Calculated properties

| Compound | Space group | System | Theory | Density [g/cm³] | Cohesive energy [eV/atom] |
|---|---|---|---|---|---|
| TiGe2O6 | P-31m, No. 162 | non-spin-polarized | r²SCAN+rVV10 | 5.61 | 5.68 |